Calculations on ordered Si<sub>0.5</sub>Ge<sub>0.375</sub>Sn<sub>0.125</sub> (P3m1) with SCAN yield a DOS within ~0.4 eV of E<sub>F</sub> of 0.081 states/eV per atom. Calculations on the (101) As<sub>2</sub>Fe<sub>2</sub>Sr surface (I4/mmm) (3.7 Å film) with DFT (PBEsol) (remark: doubtful) yield an ionisation energy of 4.54 eV. With PBE0, we obtain for V<sub>Ge</sub><sup>0</sup> (site 1 of 2) in Ge<sub>2</sub>NbO<sub>8</sub>Sc (I-4) (24-atom cell) (remark: doubtful) a calculated max. energy gap near E<sub>F</sub> of 2.775 eV. Calculations on the (100) LaTe<sub>2</sub> surface (Pma2) (6.8 Å film) with vdW-DF (remark: doubtful: it includes the strain energy of another functional's geometry) yield a surface energy per unit area of 0.72 J/m2. With DFT (PBEsol), we obtain for ordered In<sub>0.5</sub>Ga<sub>0.5</sub>Te<sub>0.25</sub>Se<sub>0.75</sub> (Fmm2) a V/N of 25.7 Å³/atom. With hybrid DFT (HSE06), we obtain for Cu substituting for Co in CoF2 (P42/mnm) (under -1.6% of biaxial strain in the (001) plane, 1 in 8) a calculated max. energy gap near E<sub>F</sub> of 2.339 eV, a calculated energy of the lowest unoccupied state relative to the highest occupied state of 2.270 eV, a total magnetic moment per cell of 22 μB and a maximum spin magnetic moment on a single atom of 2.633 μB. With DFT (PBEsol), we obtain for V<sub>Ta</sub><sup>0</sup> in Co<sub>2</sub>Ta (R-3m) (under +1% of biaxial strain in the (111) plane, 24-atom cell, Co-rich) a ΔE<sub>f</sub> of 2.27 eV. Calculations on H<sub>i</sub><sup>0</sup> in hexagonal close-packed Y (36-atom cell, from the pure elements) with DFT (PBEsol) yield a ΔE<sub>f</sub> of -1.08 eV.